Q: What does HSE06@PBE give for ordered WSe1.5Te0.5 [P3m1, no. 156] (P3m1 chemical order, 24% hetero-pairs)?
A: The theoretical bandgap is 1.26 eV.